Calculations on a P dopant on a F site in fluorite calcium fluoride with DD-RSH-CAM (remark: an unsure finite-size correction; the carriers may be the host's own; a charge may not be stable; the host's gap may be too wide) yield a trap level E_t − E_v (6+/4+) of 5.16 eV and a trap depth E_c − E_t (6+/4+) of 8.18 eV.
Calculations on the gas-phase reaction BiH2(NiPr2) → BiH + HNiPr2 with r²SCAN-D4//PBE0-D3(BJ) (remark: not checked against measurements; spin-orbit coupling is treated only roughly) yield a reaction enthalpy at 298 K of -34.9 kJ mol⁻¹.
Calculations on the gas-phase reaction Mg(OiPr)2 + NH3 → Mg(NH2)(OiPr) + iPrOH with ωB97M(2)//PBE0-D3(BJ) (remark: not checked against measurements; the saddle lies below the separated products; the reactants first form a complex; the barrier from the reactants' complex may be much higher) yield a one-step barrier height in enthalpy at 298 K with respect to the free reactants of -35.7 kJ mol⁻¹.
Calculations on CH3CH2CHC adsorbed on Si-terminated C49-TiSi2(021) (axes a < c < b) with rev-vdW-DF2 yield a minimum bond length from adsorbed-species carbon to surface silicon of 1.84 Å, a minimum bond length from adsorbed-species carbon to surface titanium of 2.27 Å and a r_max(C–C), adsorbate-internal bonds of 1.53 Å.
Calculations on the gas-phase dissociative ionization e⁻ + CoBr2 → CoBr + Br⁺ + 2 e⁻ with r²SCAN-D4//ωB97X-D3(BJ) (remark: not checked against measurements) yield a minimum energy thermochemically required for the reaction at 0 K of 15.56 eV.
With DFT (r2SCAN), we obtain for an Al vacancy in aluminum (Al) (#225) a point-defect relaxation volume from a 216-site supercell calculation of -3.8 Å³ and a vacancy-to-nearest-Al distance of 2.79 Å.
With PBEsol on r²SCAN geometries, we obtain for Ba_i in CDO (SiCOH), CH3/Si = 2/3 (q = +1 e, Fermi level in mid-gap, arithmetic mean over the global-minimum sites of the cells) (remark: not checked against measurements; the glass is a bond-switching model) a formation energy with μ_Ba = E(bulk Ba) of -0.54 eV and an incorporation energy relative to an isolated Ba atom of -2.65 eV.
Calculations on F on O's site in amorphous In-Ga-Zn oxide (In:Ga:Zn = 1:2:1) (at an O site originally bonded to Zn at 1.99 Å, In at 2.16 Å, Ga at 2.18 Å, In at 2.23 Å) with hybrid DFT (HSE06) (remark: a learned potential made the glass; not checked against measurements; one site in one model; includes a lasting rearrangement of the glass) yield a trap depth E_c − E_t (+/-) of -0.47 eV.